DFT results

At the r2SCAN+rVV10 level, Cs2Mg3SiAs4 (space group No. 21) shows a number of 5p electrons per cesium atom in filled states of 6.0, a centre of gravity of the occupied Cs 5p states with respect to the top of the valence band of -8.76 eV, a number of 3p electrons per silicon atom in filled states of 2.5, a number of 4s electrons per arsenic atom in filled states of 1.7, a centre of gravity of the occupied As 4s states with respect to the top of the valence band of -9.86 eV and a number of 4p electrons per arsenic atom in filled states of 4.5. According to r2SCAN+rVV10, Ca3Rh (space group No. 63) has an average net Bader charge per Ca atom of 1.04 e and an average net Bader charge per Rh atom of -3.11 e.